Compound	Symmetry	Method	Result
MnNbSi	No. 189	DFT-r2SCAN	magnetization allowing for noncollinear spins 0.00 T; energy of the FM state above the lowest magnetic order (collinear or noncollinear) 82 meV per magnetic atom
V3K3O8	No. 164	r2SCAN+rVV10	magnetization allowing for noncollinear spins 0.00 T